Calculated properties

## GaAs (space group F-43m), interstitial Li at the As core of the 90° Shockley partial, Burgers vector 1/6⟨112⟩, line along ⟨110⟩, glide plane (111), core structure: glide set, with the double-period reconstruction, one defect per 16.0 Å of line
HSE06 on r2SCAN geometries results
remark: not checked against measurements
most stable charge state (at the core, Fermi level at mid-gap): -3 e
most stable charge state (in the bulk, Fermi level at mid-gap): 1 e

## a-GaZnO (Ga:Zn = 1:2), Zn atom (bonded to 3 O and 1 H; to 4 O without the defect; 1.75 Å from the defect) at interstitial H (charge -1; as H on metal; nearest metals Zn at 1.6 Å, Zn at 1.8 Å, Ga at 3.2 Å, Ga at 3.4 Å and Zn at 3.5 Å)
r²SCAN results
remark: such values missed their lab check; a learned potential made the glass; usually not the lowest form at this charge; includes a lasting rearrangement of the glass
quadrupole coupling C_Q of ⁶⁷Zn: 44.3 MHz
field-gradient asymmetry η: 0.53

## the reaction Ru(C2H5)Cp(CO)2* + H* → RuCp(CO)2* + C2H6* on Ru(10-11)
r2SCAN+rVV10//rev-vdW-DF2 results
remark: this method puts whole depositions too far uphill
reaction energy (each species adsorbed separately): -0.76 eV

## 4H-SiC(0001) with one OH on each top Si atom, reaction O-H* + SiH3(NiPr2) → O-SiH3* + HNiPr2 (first ligand exchange), 0.98 nm² slab cell
rev-vdW-DF2//r2SCAN+rVV10 results
remark: not checked against measurements; on the hexagonally stacked one of this polytype's two terraces; the by-product is still bonded
reaction energy (from the separated reactants to the adsorbed products, before desorption): -0.18 eV

## HfSiO4 (space group I41/amd), vanadium (V, which isn't a vacancy) on Hf's site, charge -2, spin 3/2, about C2v symmetry, nucleus: O with 1 Si at 1.60 Å, 1 V at 2.12 Å and 1 Hf at 2.16 Å, 2.12 Å from the atom with the most spin, mean of 2 alike
HSE06 results
isotropic ¹⁷O hyperfine coupling a: 4.15 MHz
axial ¹⁷O hyperfine coupling b (A∥ = a + 2b): 0.18 MHz
net spin on the atom (in its Voronoi cell): 0.031 electrons
net s spin on the atom (in its PAW sphere): -0.002 electrons
net p spin on the atom (in its PAW sphere): -0.002 electrons

## wurtzite GaN, P_N-Beᵢ pair, charge +2, Cs symmetry, local vibrational mode: the 6th highest of 6, in a phonon gap
r²SCAN results
share of the mode's kinetic energy (on an N 1.70 Å from the defect's Be, the highest in share of 3 such): 0.35
share of the mode's kinetic energy (on the defect's Be): 0.25
share of the mode's kinetic energy (on an N 1.70 Å from the defect's Be, the 2nd highest in share of 3 such): 0.09
share of the mode's kinetic energy (on an N 1.70 Å from the defect's Be, the 3rd highest in share of 3 such): 0.07
share of the mode's kinetic energy (on a Ga 2.30 Å from the defect's Be, the higher in share of 2 such): 0.06
share of the mode's kinetic energy (on a Ga 2.30 Å from the defect's Be, the lower in share of 2 such): 0.05

## Si(100)-(2×1) surface with all dimers doubly occupied by Br (one per dimer atom), one impact of a neutral 50 eV Ar atom, normal incidence, aimed 0.1 Å from the highest Si atom, on a line passing 0.77 Å from an Br 2.1 Å above the top and 0.10 Å from an Si at the top, slab at 0 K
PBEsol on r2SCAN geometries results
remark: not checked against measurements; not converged with the k-mesh; one trajectory, not a mean
lasting energy change (of the relaxed slab and whatever left it, at rest, over the untouched slab and the free projectile): 12.00 eV

## Rh (space group Fm-3m), random substitution of rhodium by hafnium, defect-to-lattice-site ratio 2.9:100
PBEsol results
typical distance from Hf to the nearest Hf: 4.18 Å
typical distance from Hf to the nearest Rh: 2.67 Å
typical distance from Rh to the nearest Rh: 2.65 Å